First-principles data

| Formula | Symmetry | Case | Method | Remark | Result |
|---|---|---|---|---|---|
| Cu<sub>3</sub>AsS<sub>4</sub> | P-43m, cubic | Si on the Cu site, 1 out of 12 | DFT-r2SCAN | - | length of lattice vector a 5.310 angstrom; doped-site bond distance d<sub>avg</sub>, averaged over the 4 nearest neighbours 2.123 angstrom; per-atom volume change ΔV/V<sub>0</sub> 2.880 % |
| Y2PtNiC | P4/mmm | Au substituting for Ni, 1 in 6 | HISS | - | average DOS within approximately ±0.4 eV of the Fermi level 0.346 states/eV per atom |
| BeTlSbCl<sub>6</sub> | P3, trigonal | two-dimensional crystal, thickness 1 layer | r2SCAN+rVV10 | doubtful | ionisation energy 5.03 eV |
| CdSnGe<sub>2</sub>O<sub>7</sub> | Imma, orthorhombic | Cu on the Cd site, 1 out of 4 | DFT-HSE06 | doubtful: the cell's symmetry or starting geometry may have kept it from a lower structure | calculated widest band gap in the vicinity of the Fermi level 2.538 eV; calculated HOMO-LUMO energy gap ΔE<sub>HL</sub> 2.538 eV |
| Ba<sub>2</sub>Sc<sub>2</sub>Sb<sub>2</sub>P(100) surface | I4/mmm, tetragonal | 12.3 Å thick film | DFT-HSE06 | - | average DOS within approximately ±0.2 eV of the Fermi level 0.399 states/eV per atom |
| Rh<sub>2</sub>Ga<sub>2</sub>Ge | P-3m1, trigonal | - | DFT-HSE06 | - | average DOS within approximately ±0.4 eV of the Fermi level 0.381 states/eV per atom |
| AsP<sub>5</sub> | - | Sb on the P site (site 2 of 5) in a sheet, 1 out of 25 | DFT (LDA) | doubtful | ionisation energy 5.18 eV |
| Zr<sub>8</sub>CO<sub>3</sub> | C2/m, monoclinic | neutral vacant Zr site (site 2 of 3), cell size N<sub>atoms</sub> = 36 | DFT-r2SCAN | - | mean outward relaxation of the nearest neighbours around the defect 0.136 angstrom; largest atomic shift in the host crystal 0.153 angstrom |
| GeSi<sub>5</sub> | P-6m2, hexagonal | neutral vacant Si site (site 4 of 5), 48-atom supercell, Ge-rich conditions | DFT-r2SCAN | doubtful: the cell, or its vacuum, may be too small for this result | formation energy 2.94 eV |
| CePdSb | P6<sub>3</sub>/mmc, hexagonal | - | DFT-PBEsol | without LO-TO splitting | highest-frequency Γ mode without LO–TO splitting 201 1/cm |
| BaCoRhGe<sub>2</sub> | I-4m2, tetragonal | - | DFT-r2SCAN | - | average DOS within approximately ±0.2 eV of the Fermi level 0.294 states/eV per atom |
| Rb<sub>2</sub>NbSeCl<sub>5</sub> | I4mm, tetragonal | Mo on the Nb site, 1 out of 4 | DFT-HSE06 | - | calculated widest band gap in the vicinity of the Fermi level 2.227 eV; calculated HOMO-LUMO energy gap ΔE<sub>HL</sub> 2.227 eV; total spin magnetic moment of the cell 1 μB; maximum local spin moment 1.106 μB |
| Mn<sub>2</sub>Fe<sub>2</sub>Co<sub>3</sub>Ni<sub>9</sub> | Pmm2, orthorhombic | Pd on the Ni site (site 9 of 9), doped with 5.56% palladium | DFT-PBEsol | - | length of lattice vector a 3.508 angstrom; b-axis lattice constant 3.542 angstrom; cell length c 13.90 angstrom; doped-site bond distance d<sub>avg</sub>, averaged over the 12 nearest neighbours 2.518 angstrom; per-atom volume change ΔV/V<sub>0</sub> 1.568 % |
| copper(III) fluoride (CuF<sub>3</sub>) | - | two-dimensional crystal | r2SCAN+D4 | - | maximum local spin moment 1.205 μB |
| MgHf12Al3 | P4/mmm | neutral Hf interstitial, 32-atom cell | r2SCAN+SOC | - | average DOS within approximately ±0.4 eV of the Fermi level 0.848 states/eV per atom |
| ilmenite-type zinc metastannate | - | Hf on the Zn site, 1 out of 8 | r2SCAN+SOC | doubtful: it includes the strain energy of another functional's geometry | substitutional energy -3.49 eV |
| CaYIn<sub>6</sub> | P4/mmm, tetragonal | Hf on the Y site, 1 out of 4 | DFT-r2SCAN | - | substitutional energy 1.61 eV |
| AgHgPS<sub>4</sub> | Pc, monoclinic | Sb on the S site (site 1 of 4), 1 out of 16 | r2SCAN+D3(BJ)-ATM | - | total spin magnetic moment of the cell 1 μB; maximum local spin moment 0.270 μB |
| RbBS<sub>3</sub>(001) surface | P2<sub>1</sub>/c, monoclinic | 8.4 Å thick film | DFT-PBEsol | - | EA 2.56 eV |
| Cd<sub>5</sub>S<sub>3</sub>SeTe(010) surface | Imm2, orthorhombic | 8.5 Å thick film | r2SCAN+D3(BJ)-ATM | - | EA 4.11 eV |
| Zr<sub>2</sub>Fe<sub>2</sub>In | P4/mbm, tetragonal | - | r2SCAN+rVV10 | - | average DOS within approximately ±0.4 eV of the Fermi level 0.700 states/eV per atom; spin polarization P close to the Fermi level -9.01 %; maximum local spin moment 2.318 μB |
| LaScNi4 | P6/mmm | - | DFT-PBEsol | - | net magnetization 0.04 μB/atom |
| Sc<sub>2</sub>CuAg<sub>3</sub>Al<sub>6</sub> | P-6m2, hexagonal | - | DFT-r2SCAN | doubtful: the cell and its end members may not have kept one structure | ScCu<sub>2</sub>Al<sub>3</sub>–ScAg<sub>2</sub>Al<sub>3</sub> mixing energy (P6/mmm endmembers as reference) 9.302 meV/atom |
| Sc<sub>5</sub>ZrN<sub>6</sub>(010) surface | C2/m, monoclinic | 4.8 Å thick film | DFT (LDA) | doubtful: it includes the strain energy of another functional's geometry | surface formation energy 3.33 J m⁻² |